ScRuIn2 [Cmcm] was studied in r²SCAN, where its magnitude of CQ(Ru) equals 88.9 MHz, its frequency of the uppermost Ru NQR line equals 26.5 MHz, its Vzz(In) equals -13.7 ×10²¹ V/m², its asymmetry parameter η of the In EFG tensor equals 0.03, its magnitude of CQ(In) equals 255 MHz and its frequency of the uppermost In NQR line equals 42.6 MHz.
YbPdZn [Pnma, #62] was studied in r²SCAN, where its magnitude of CQ(Zn) equals 6.63 MHz and its frequency of the uppermost Zn NQR line equals 1.79 MHz.
Ti3Nb2Co2 [C2/m] was studied in r²SCAN, where its magnitude of CQ(Co) equals 42.2 MHz and its frequency of the uppermost Co NQR line equals 8.25 MHz.
TaNiP2 [Pnma, #62] was studied in r²SCAN, where its magnitude of CQ(Ni) equals 10.5 MHz and its frequency of the uppermost Ni NQR line equals 5.41 MHz.
Ti5GeSb3 [P63/mcm] was studied in r²SCAN, where its magnitude of CQ(Sb) equals 110 MHz and its frequency of the uppermost Sb NQR line equals 29.4 MHz.
Within r2SCAN+rVV10, RbLiPbCl4 [P2_1/m, #11] is found to have a magnitude of CQ(Li) of 0.028 MHz, a frequency of the uppermost Li NQR line of 0.014 MHz, a Vzz(Pb) of 15.3 ×10²¹ V/m² and an asymmetry parameter η of the Pb EFG tensor of 0.43.
Within r²SCAN, Ir2ZnGe [P4/mmm, #123] is found to have a magnitude of CQ(Ge) of 6.64 MHz and a frequency of the uppermost Ge NQR line of 1.11 MHz.
Within r2SCAN+U, SrZnNpO5 [C2/c, #15] is found to have a magnitude of CQ(Zn) of 11.1 MHz and a frequency of the uppermost Zn NQR line of 3.26 MHz.
Within r²SCAN, SrCu4F12 [Im-3, #204] is found to have a magnitude of CQ(Cu) of 76.1 MHz, a frequency of the uppermost Cu NQR line of 38.0 MHz, a Vzz(F) of 18.6 ×10²¹ V/m² and an asymmetry parameter η of the F EFG tensor of 0.11.
CsMgAuS2 [Cmme] was studied in r2SCAN+rVV10, where its magnitude of CQ(Mg) equals 6.58 MHz, its frequency of the uppermost Mg NQR line equals 1.96 MHz, its Vzz(S) equals 8.46 ×10²¹ V/m², its asymmetry parameter η of the S EFG tensor equals 0.13, its magnitude of CQ(S) equals 14.2 MHz and its frequency of the uppermost S NQR line equals 7.12 MHz.
Within r²SCAN, ScZr2Cu [P4mm, #99] is found to have a magnitude of CQ(Cu) of 10.4 MHz and a frequency of the uppermost Cu NQR line of 5.19 MHz.
MnZn6Al [P4/mmm, #123] was studied in r²SCAN, where its magnitude of CQ(Al) equals 1.83 MHz and its frequency of the uppermost Al NQR line equals 0.515 MHz.